Crystal	Space group	Case	Functional	Remark	Result
Zr₃GeN₂	P6₃/mmc	-	r2SCAN	-	contribution of {0001} to the surface area of the equilibrium crystal shape (ECS) 2.9 %
La₁₈Mn₈AgSb₃₆	C2	-	r2SCAN	the magnetic order is undecided	max. atomic moment 4.08 μB; magnetization 0.22 T; unsigned degree of spin polarisation at EF 54 %; E(lowest non-FM order) − E(FM) 2 meV per magnetic atom
ordered Mg₀.₈Cd₀.₂Se	P3m1	Ag at the Mg position	the study of a defect (r²SCAN+rVV10, against HSE06's band edges, with one trapped carrier's self-interaction removed)	-	E_form (mid-gap Fermi level, growth conditions favoring the defect) 0.33 eV
TbPt2Cu3	P6/mmm	(11-20) surface	r2SCAN	-	work function Φ 4.19 eV
Sr32V7WN32	P1	-	r2SCAN	-	formation energy per atom -1.10 eV atom⁻¹
MgRhO3	P21/m	-	r2SCAN	-	calculated density 5.45 g/cm^3; formation energy with respect to competing phases 103 meV/atom; cohesive energy (E_coh) 4.79 eV atom⁻¹; DOS(EF) 0.12 per eV per atom
CsSrP	Pnma	-	r2SCAN	-	formation energy per atom -0.88 eV atom⁻¹
hcp Sc	P63/mmc	(0001) surface	r2SCAN	-	specific surface energy 1.29 J m-2
Sc₂TiO₅	Cmcm	(100) slab	r2SCAN	-	specific surface energy 0.96 J m-2
Ag2HgSiSe4	I-42m	-	r2SCAN	-	calculated density 6.11 g/cm^3; formation energy with respect to competing phases 15 meV/atom; cohesive energy (E_coh) 2.94 eV atom⁻¹
4Ha-niobium diselenide	-	scheme: MBD-FI, parts: layers	HSE06+TS (on r²SCAN+rVV10's structures)	-	interlayer binding energy at the HSE06+TS level 32.3 meV/Å^2
SrSiTeO6	P312	-	HSE06+D3	-	cell volume per atom 12.5 Å^3/atom
YCu₄Si₂	P4₂/mnm	-	r2SCAN	-	compression modulus 129 GPa
ZrGe₂O₆	P3̄1m	-	DD-RSH-CAM with spin-orbit coupling	-	theoretical Eg^dir − Eg (DD-RSH-CAM) 0.18 eV
Ba8MgZn15O24	Fmm2	-	r²SCANh	-	theoretical energy band gap 3.03 eV
V₃GaC₂	P6₃/mmc	interstitial H	r2SCAN	-	binding energy (BE) of one additional H atom -0.73 eV; V(host + one H atom) − V(host) 2.9 Å3; net cell magnetic moment change ΔM for one added H atom 0.00 μB
AgPd₂PtS₄	P4₂/m	(121) slab	r2SCAN	-	work function Φ 5.56 eV
Sc₂CoP	Amm2	-	r2SCAN	-	compression modulus 106 GPa
K₁₆PbSi₇Se₈S₁₆	Cm	-	r²SCAN+rVV10	-	cell volume per atom 28.4 Å^3/atom
NiV₁₁O₁₈	P1	-	HSE06	-	max. atomic moment 1.68 μB; magnetization 0.12 T; E(lowest non-FM order) − E(FM) -12 meV per magnetic atom
LiNiMnO₄	Imma	-	r²SCAN+U	-	compression modulus 139 GPa
Sb₃Te₂	P3̄m1	(0001) slab	PBEsol	-	specific surface energy 0.17 J m-2
InGaAl2O6	C2/c	-	r²SCAN+rVV10	-	magnetization M 0.00 Bohr magnetons per atom
double perovskite Sr₂CaUO₆	-	-	r²SCAN+rVV10	-	crystal elongation from the Wulff construction 1.05; Wulff shape flatness 1.013; area fraction of the dominant facet family in the Wulff shape 25 %; average surface energy of the equilibrium crystal shape 1.27 J m-2; nanoparticle formation energy (size 5 nm) -3.287 eV atom⁻¹; Wulff shape sphericity Ψ 0.95